DFT results

crystal, space group, system, theory, remark, result
ordered Hf0.25Zr0.75N, "P-3m1, no. 164", P-3m1 order with 12% unlike pairs, r2SCAN meta-GGA, -, formation enthalpy -2.0 eV/atom
AlRh4Zr2Sb, "R-3m, no. 166", +1% biaxial strain in the (0001) plane, r2SCAN meta-GGA, -, atomic volume 17 Å³ per atom
InBiSb4Se6Te3, -, "sheet, +2.4% biaxial strain in its plane", r²SCAN+D4, doubtful, ionisation energy 5.7 eV
Cr3Na3GeO8, "P2/m, no. 10", +1% uniaxial strain along [010], DFT (PBEsol), -, lattice constant a 5.001 Å; lattice parameter b 5.952 Å; unit cell dimension c 5.690 Å; ρ 4.389 g/cc; average nearest-neighbor distance 2.032 Å; minimum first-shell distance around Cr 1.992 Å